Calculations on In2 N4 Sc1 Y1 in Pmmm, no. 47 (+1% uniaxial strain along [001]) with PET-MAD-S 1.6 (machine-learned potential) yield a total energy per atom referenced to zero strain of 1.249 meV atom⁻¹ and a stress along the uniaxial loading direction (positive for tension) of 3.106 GPa.
Calculations on CdHgZn3Te5 in Cm (+1% uniaxial strain along [001]) with DFT-PBEsol yield a first-shell Hg bond distance (max.) of 2.812 Å and a mean transverse strain ε_trans of -0.378 %.
With PBE+D3(BJ), we obtain for W2Mo2Se7Te in P3m1 a CBM effective mass of 0.52 m_e.
With DFT-HSE06, we obtain for Bi1 Cl12 Cs4 Nb1 in P-3m1, no. 164 a calculated VBM–CBM gap of 1.6 eV.
With DFT-PBEsol, we obtain for Hf1 Mg1 Sc2 in Pmm2, no. 25 (at 8 GPa) a cell volume per atom of 20 Å³ per atom.
With DFT-PBEsol, we obtain for Nb2 O6 Pb1 Sn1 in P4/mmm, no. 123 (+0.8% biaxial strain in the (100) plane) a cell volume per atom of 13 Å³ per atom.
Calculations on Ag1 Li1 Ni1 Te2 in C2/m, no. 12 with DFT-PBEsol yield a cell volume per atom of 24 Å³ per atom.
With DFT (LDA), we obtain for N1 Nb1 in P-62m, no. 189 a mean density of states in a window of roughly ±0.2 eV centred on EF of 0.149 states/eV per atom.
Calculations on Mo1 Te4 W1 in C2/m, no. 12 (-0.5% uniaxial strain along [010]) with rVV10 yield a cell volume per atom of 27 Å³ per atom.
With RPBE, we obtain for O8 Ti3 V1 in P-4m2, no. 115 (at 7.5 GPa) a cell volume per atom of 11 Å³ per atom.
Calculations on Au1 Li3 Ni2 O4 in Fddd, no. 70 with PBE+U yield an a of 6.513 Å, a lattice parameter b of 7.532 Å and a c-axis length of 19.05 Å.
With PBEsol+D3(BJ), we obtain for LaHg3 in Pm-3m a mean density of states in a window of roughly ±0.2 eV centred on EF of 1.074 states/eV per atom and an average Fermi velocity of 3.898 10⁵ m/s.
Calculations on Cd1 Mg2 O4 Zn1 in P4mm, no. 99 (+1.6% uniaxial strain along [110]) with PBE0@PBE yield a calculated VBM–CBM gap of 2.9 eV.
Calculations on Heusler VMn2Al with MACE-MPA-0 (machine-learned potential) yield a longitudinal sound velocity vl (polycrystalline) of 6.763 km s⁻¹, a transverse elastic wave velocity in the polycrystal of 3.676 km s⁻¹ and a Debye temperature derived from elastic moduli of 530.8 K.
With DFT-PBE, we obtain for Ta3TiC4 in Pmmm a first-shell C bond distance (max.) of 2.240 Å.
Calculations on Hg1 Mg1 Se1 Te1 in Pmm2, no. 25 (on the lattice of HgCdSeTe) with DFT-PBE (remark: without LO-TO splitting) yield an ω_max(Γ) of 238 cm^-1.
Calculations on Hf1 O6 Sc2 Sn1 in R-3, no. 148 (at 3 GPa) with DFT-PBEsol yield an a of 5.595 Å, a c-axis length of 15.01 Å, a theoretical density of 5.916 g/cm3, a mean distance to the closest neighbouring atom of 2.066 Å and an average distance from the Sn site to its 6 nearest neighbors of 2.454 Å.
Calculations on O2 Ti1 in Fd-3m, no. 227 (+2.25% biaxial strain in the (001) plane, other dimensions held) with DFT (LDA) yield a lowest ω_opt(Γ) (< 0 if imaginary) of 120.5 cm^-1, an average high-frequency dielectric constant of 3.287, a static refractive index n(0) averaged over directions of 1.813 and a birefringence Δn (ne − no) of -0.022. Measurements on unstrained O2 Ti1 (anatase, I41/amd) find a refractive index of 2.5612 (at 589.3 nm). Measurements on unstrained O2 Ti1 (phase not stated) find a size of the birefringence of 0.287 (single crystal). Measurements on unstrained O2 Ti1 (rutile, P42/mnm) find an electronic permittivity of 7 (single crystal, direction not clearly stated).
With DFT-PBEsol, we obtain for Cs2TlInBr6 in Fm-3m (at 1.5 GPa) a calculated VBM–CBM gap of 1.2 eV.
Calculations on Ta2SiGe in Pmm2 with DFT-PBE yield a mean density of states in a window of roughly ±0.2 eV centred on EF of 0.368 states/eV per atom, an average Fermi velocity of 6.732 10⁵ m/s, an arithmetic mean of the Voigt and Reuss shear moduli of 53.00 GPa, a polycrystalline Young's modulus (Hill) of 144.3 GPa, a ν (Hill average) of 0.361 and a longitudinal sound velocity vl (polycrystalline) of 4.582 km s⁻¹.
Calculations on C2 Si1 Ti1 in P63mc, no. 186 (-1.6% uniaxial strain along [0001]) with DFT-PBE yield a calculated VBM–CBM gap of 1.0 eV.
Calculations on O6 Sn2 Ti1 Zr1 in Pmm2, no. 25 (+1.5% uniaxial strain along [010]) with DFT-PBEsol (remark: doubtful) yield a CBM effective mass of 0.32 m_e.
With TPSS, we obtain for Ag2 Al1 Li1 in Fm-3m, no. 225 a mean density of states in a window of roughly ±0.4 eV centred on EF of 0.250 states/eV per atom.
With MACE-MPA-0+D3(BJ) (machine-learned potential), we obtain for Ba1 Hf2 O6 Sr1 in Fm-3m, no. 225 (-3.6% biaxial strain in the (001) plane) a total energy per atom referenced to zero strain of 49.17 meV atom⁻¹ and a mean in-plane stress σ∥ (positive = tensile) of -16.62 GPa.
Calculations on Hf1 Si1 Ti1 in P63/mmc, no. 194 (+2.4% biaxial strain in the (0001) plane) with DFT-PBE (remark: doubtful) yield a mean density of states in a window of roughly ±0.2 eV centred on EF of 0.390 states/eV per atom.
With DFT-PBEsol, we obtain for Co3 Cu3 Sn2 in Pmm2, no. 25 (+2.4% uniaxial strain along [100]) a first-shell Cu bond distance (max.) of 2.817 Å and a mean transverse strain ε_trans of -0.728 %.
With DFT-r2SCAN, we obtain for Mg1 Se2 Sn1 in P4/nmm, no. 129 (remark: doubtful: it includes the strain energy of another functional's geometry) an enthalpy of formation of -0.7 eV per atom.
Calculations on Al6 Nb1 Ta1 in C2/m, no. 12 (+1.2% biaxial strain in the (001) plane) with DFT-PBEsol yield a first-shell Al bond distance (max.) of 2.899 Å and a (001) out-of-plane strain of -0.665 %.
With DFT-PBE, we obtain for Hg1 Mn1 Se2 in R3m, no. 160 (remark: doubtful) a cell volume per atom of 28 Å³ per atom.
Calculations on Ba2 Nb1 O6 Ru1 in P4/mmm, no. 123 (+3% biaxial strain in the (110) plane, other dimensions held) with vdW-DF2 yield a total magnetic moment per atom of 0.1 μ_B/atom.
With DFT-PBE, we obtain for CrHI in P63/mmc (on the lattice of VHI) a calculated VBM–CBM gap of 0.0 eV.
With PET-OMat-S (machine-learned potential), we obtain for Ba1 O6 Sr1 Ti2 in P4/mmm, no. 123 (P4/mmm order with 33% unlike pairs) a ΔE relative to the Fm-3m configuration of -6.324 meV atom⁻¹.